DFT results

[HSE] monoclinic ZrO2 in P21/c, Os dopant on a Zr site, charge +1, spin 3/2, about C1 symmetry, nucleus: Zr with 7 O at 2.04 to 2.35 Å, 3.38 Å from the atom with the most spin (remark: not checked against measurements): quadrupole coupling eQVzz/h of ⁹¹Zr = -29.7 MHz, field-gradient asymmetry η = 0.40